1. free-standing (101) slab of polar orthorhombic (Pca21) HfO2 with 8 cation layers, polar axis c, with 1 × (O²⁻ added on the positive face and O²⁻ taken off on the negative face) per 36 Å² cell: r2SCAN+rVV10 (remark: not checked against measurements; the k-mesh can miss a band edge) electron affinity from the bulk CBM at the positive polar surface 1.87 eV, electron affinity from the bulk CBM at the negative polar surface 0.55 eV
2. vacuum-separated Hf0.5Zr0.5O2 (001) slab containing 2 cation planes and constructed from the tetragonal structure (space group P42/nmc), indexed on a 3.6 × 3.6 × 5.2 Å cell, Hf and Zr in alternate planes, in-plane lattice relaxed, with areas as cut, bare, held to its symmetry: r2SCAN+rVV10 (remark: not checked against measurements; keeps its phase only while its symmetry is held; the k-mesh can miss a band edge) EA (bulk band edge, mean of both faces) 3.19 eV